[r²SCAN] RbCoC₄O₄ (I-4): average electron effective mass = 2.44 m_e
[HSE06] Rb₂NaFeBr₆ (Fm-3m), cell parameters taken from Cs₂NaFeBr₆ (remark: doubtful: the result may have an error that comes from the set-up or the analysis): average electron effective mass = 0.83 m_e
[r²SCAN] In₅AlP₅Sb (Pmm2), -2% uniaxial strain parallel to [100]: average electron effective mass = 0.09 m_e
[r²SCAN+D4] C8H26Al2N4 (P-1), at 1.5 GPa: average electron effective mass = 1.07 m_e